Simulation summary

compound, case, functional, remark, mean energy of the minority-spin W d level in the conduction band above the valence band edge [eV], bottom of the minority-spin W d level in the conduction band above the valence band edge [eV], top of the minority-spin W d level in the conduction band above the valence band edge [eV], minority-spin W d-level occupancy in the CB [%], minority-spin W d conduction-band level weight on W [%]
"α-Ga2O3:W (R-3c) with W_Ga on 3.12% of Ga sites, 1.3×10²¹ cm⁻³", "periodic array of neutral dopants, at the undoped r2SCAN lattice, site symmetry 3, no spin-orbit coupling", HSE06 on r2SCAN geometries, not checked against measurements, 7.51, 7.41, 7.62, 0.0, 65